| Compound | Space group | Theory | Longitudinal sound velocity v_l (polycrystalline average) [km/s] | Polycrystalline transverse sound velocity [km/s] | Θ_D (elastic) [K] |
|---|---|---|---|---|---|
| Ti2VC3 | I4/mmm | r2SCAN, from the elastic constants | 10.32 | 6.29 | 970 |
| Tl4Hg3O4 | P2/m | r2SCAN, from the elastic constants | 1.90 | 1.01 | 110 |